AlN, point defect Ag_Al, charge +1, spin 3/2, about C3v symmetry, nucleus: Al with 4 N at 1.87 to 1.90 Å, 3.13 Å from the atom with the most spin, mean of 3 alike | DFT-HSE06 | quadrupole coupling eQVzz/h of ²⁷Al 5.11 MHz | field-gradient asymmetry η 0.36 | net spin on the atom (in its Voronoi cell) 0.003 electrons | net s spin on the atom (in its PAW sphere) -0.002 electrons | net p spin on the atom (in its PAW sphere) -0.002 electrons | net d spin on the atom (in its PAW sphere) 0.003 electrons
a single N adatom on bare InAs(110) | r2SCAN+rVV10 (remark: not checked against measurements; the adatom is metastable, as it's lower once it enters or rearranges the surface) | adsorption energy from the free atom (negative if bound) -2.353 eV
zinc-blende ZnS (space group F-43m), N on S's site, net spin 1 μB at charge +2 and 0 μB at charge +1 | DFT-HSE06 (remark: it has rearranged away from the named sites; from an extrapolated curve; such barriers missed their lab check, and real ones can be far lower) | Marcus capture barrier (electron capture at charge +2) 1.71 eV | Marcus capture barrier (hole capture at charge +1) 0.18 eV
gas-phase abstraction Al(CH3CH(CH3)O)(CH3)2 + F → Al(CH3CH(CH3)O)(CH2)(CH3) + HF | ωB97X-D3(BJ) | reaction entropy at 298 K and 1 bar 12.0 J/(mol K) | zero-point contribution to the reaction enthalpy -8.6 kJ/mol
diffusion of the pair of substitutional Ru and a vacancy on Rh sites along the Σ5 (310)[001] symmetric tilt grain boundary in CsCl-type RhAl | DFT-PBEsol (remark: not checked against measurements) | migration barrier (along [001]) 2.46 eV | migration barrier (along [1-30]) 4.68 eV | migration barrier in the easiest direction minus the bulk's -1.67 eV | migration barrier in the easiest direction minus the bulk's, plus the segregation energy -1.85 eV
reaction Si(OH)₃-OSn(OH)₃ + OH⁻ (aqueous Si–O cleavage, Sn silicate cluster model), extra explicit waters: 3, etchant: 1 M, mechanism: associative | ωB97M-V/SMD//B3LYP-D4 (remark: this method missed its lab check; the change with temperature is unreliable; the metal has fewer neighbors than in many solids, so may react far more easily than its film; the metal may hold too few waters; forms with a further bridge, which can be much lower, were left out) | Gibbs energy barrier at 80 °C (largest rise from the reactants or any minimum reached first) 74.2 kJ/mol | log10 of the Eyring rate per bond in s⁻¹ (80 °C, 1 mol/L of etchant) 1.9
(011) slab of antipolar orthorhombic Hf₀.₅Zr₀.₅O₂ (space group 61, Pbca), a as the long axis, water chemical potential -1.5 eV referenced to the free H2O molecule's energy at 0 K, most stable termination found | r2SCAN+rVV10 (remark: this method missed its lab check) | surface energy 1.68 J/m²
(101) surface of α-cristobalite SiO₂ with a single-silanol density of 4.9 nm⁻², surface O atom (bonded to H and Si, and to Ga of the adsorbate; donating an H bond to O; 0.3 Å below the adsorbate-free surface's top heavy atom) beside intact adsorbed GaMe2Cl, at a coverage of 0.61/nm² | HSE06 ΔSCF on r2SCAN+rVV10 geometries (remark: its lab check passed, but had no case like this) | core-level O 1s binding energy (from the vacuum level of the adsorbate-free surface, calibrated to one measured line) 539.13 eV | core-level O 1s binding-energy shift (relative to the substrate's own line) 1.18 eV
aqueous-phase attack of the OH⁻ ion that cleaves the Si–N bond of SiF₃-N(SiH₃)₂ (a cluster representing silicon nitride), extra explicit waters: 2, etchant: 1 M, mechanism: associative | PBE0-D3(BJ)/SMD//B3LYP-D4 (remark: this method missed its lab check) | Gibbs energy of the reactant complex relative to the separated reactants (25 °C) 36.9 kJ/mol | Gibbs energy of the intermediate relative to the separated reactants (adduct, 25 °C) -81.5 kJ/mol | Gibbs energy of the second transition state relative to the separated reactants (Si-N breaks and 2 H transfers, 25 °C) -10.6 kJ/mol | Gibbs energy of the product complex relative to the separated reactants (25 °C) -98.6 kJ/mol
reaction Ni(CH₂CHCH₂)* → Ni(CH₂CCH₂)* + H* on Ni-terminated δ-Ni₂Si(100) (axes b < a < c) precovered with 8.6 SiCl per nm², slab area 1.05 × 10⁻¹⁴ cm² per cell | RPBE//rev-vdW-DF2 (remark: the layer rearranges into a lower form than its reference; the layer has a lower arrangement that the search missed; counts from the reactant's rearranged layer; the top may be too high, as its layer is in a higher form than the reactant's; a lower path may have been missed; no saddle, and the path may rise further) | energy of the proposed path's top above the adsorbed reactant 4.26 eV
cubic Al (space group Fm-3m), Ga randomly substituted for Al, 5.8 defects per 100 lattice sites | r2SCAN on PBEsol geometries | rough share of the projected density of states at the Fermi level (on Al) 85 % | rough share of the projected density of states at the Fermi level (on Ga) 15 %
wurtzite GaN (space group P63mc), B on Ga's site next to interstitial Ga, charge 0, Cs symmetry, local vibrational mode: the 4th highest of 4, in a phonon gap | DFT-r2SCAN (remark: its lab check passed, but had no case like this) | isotope shift of the harmonic wavenumber (¹⁰B in place of ¹¹B at the defect's B) 13.0 cm-1